| crystal | method | lowest optical phonon frequency at Γ (imaginary shown as negative) [cm⁻¹] |
|---|---|---|
| CdI2-type SiS2 | vdW-DF-cx | 231.7 |